According to r2SCAN, SrErZn4 [P6/mmm] has a mass per unit volume of 6.51 g/cm3, a signed distance to the hull of all other phases (positive above) of -33 meV per atom and a Fermi-level density of states of 0.50 per eV per atom.
According to r2SCAN, Al2(SeO4)3 [R-3] has a mass per unit volume of 3.61 g/cm3, a signed distance to the hull of all other phases (positive above) of -23 meV per atom and a cohesive energy (E_coh) of 4.29 eV per atom. When it is measured, the density is 3.62 g/cm³ (rhombohedral, powder, X-ray density).
According to r2SCAN, tantalum diantimonide (TaSb2) [C2/m] has a mass per unit volume of 10.33 g/cm3, a signed distance to the hull of all other phases (positive above) of -55 meV per atom, a cohesive energy (E_coh) of 4.53 eV per atom and a Fermi-level density of states of 0.11 per eV per atom.
At the r²SCAN+rVV10 level, Au2(SeO3)2(SeO4) [Cmc2_1] shows a mass per unit volume of 6.03 g/cm3, a signed distance to the hull of all other phases (positive above) of 8 meV per atom and a cohesive energy (E_coh) of 3.48 eV per atom.
At the r2SCAN level, Y4Ga2O9 [P2_1/c] shows a mass per unit volume of 5.05 g/cm3, a signed distance to the hull of all other phases (positive above) of 29 meV per atom and a cohesive energy (E_coh) of 6.46 eV per atom.
According to r²SCAN+rVV10, Ag2HgSnTeS3 [Cm] has a mass per unit volume of 6.05 g/cm3, a signed distance to the hull of all other phases (positive above) of 49 meV per atom and a cohesive energy (E_coh) of 3.03 eV per atom.
At the r2SCAN level, RbGe3As3 [Pnma] shows a mass per unit volume of 4.52 g/cm3, a signed distance to the hull of all other phases (positive above) of -9 meV per atom and a cohesive energy (E_coh) of 3.26 eV per atom.
At the r2SCAN level, Ba5O(AsO4)3 [P6_3/m] shows a mass per unit volume of 4.94 g/cm3, a signed distance to the hull of all other phases (positive above) of 47 meV per atom and a cohesive energy (E_coh) of 5.10 eV per atom.
According to r2SCAN, Ba7TiN6 [Pbcn] has a mass per unit volume of 5.79 g/cm3, a signed distance to the hull of all other phases (positive above) of 35 meV per atom and a cohesive energy (E_coh) of 4.28 eV per atom.
According to r²SCAN+rVV10, Sb3AsS6 [Pmc2_1] has a mass per unit volume of 4.38 g/cm3, a signed distance to the hull of all other phases (positive above) of 20 meV per atom and a cohesive energy (E_coh) of 3.25 eV per atom.
According to r2SCAN, orthorhombic perovskite SrNbO3 has a mass per unit volume of 5.80 g/cm3, a signed distance to the hull of all other phases (positive above) of -1 meV per atom, a cohesive energy (E_coh) of 6.45 eV per atom and a Fermi-level density of states of 0.26 per eV per atom.
At the r²SCAN+rVV10 level, LaSbS3 [P21/c] shows a mass per unit volume of 4.61 g/cm3, a signed distance to the hull of all other phases (positive above) of 36 meV per atom and a cohesive energy (E_coh) of 4.64 eV per atom.
At the r²SCAN+U level, Rb2NaVOF5 [I4mm] shows a mass per unit volume of 3.96 g/cm3 and a signed distance to the hull of all other phases (positive above) of -34 meV per atom.
At the r²SCAN+D4 level, bismuth triazide (Bi(N3)3) [P-1] shows a mass per unit volume of 4.06 g/cm3 and a signed distance to the hull of all other phases (positive above) of 576 meV per atom.
According to r2SCAN, TiMn [Pm-3m] has a mass per unit volume of 6.14 g/cm3, a signed distance to the hull of all other phases (positive above) of -21 meV per atom, a cohesive energy (E_coh) of 4.08 eV per atom and a Fermi-level density of states of 0.87 per eV per atom.
At the r2SCAN level, Ti2VPd [Fm-3m] shows a mass per unit volume of 6.81 g/cm3, a signed distance to the hull of all other phases (positive above) of 89 meV per atom, a cohesive energy (E_coh) of 4.80 eV per atom and a Fermi-level density of states of 0.90 per eV per atom.